compound  symmetry  functional  result
Co7AuAs16O48  C2/m  HSE06  mass density 5.90 g/cc; energy above the convex hull of competing phases 18 meV per atom
Hf5TiC6  C2/m  r2SCAN  elastic shear modulus 191 GPa; E 455 GPa
Mg3GeTe  P4/nmm  r2SCAN+rVV10  net magnetic moment μ 0.00 Bohr magnetons per atom
Zn2AlSiPSe4  I-4  r2SCAN  net magnetic moment μ 0.00 Bohr magnetons per atom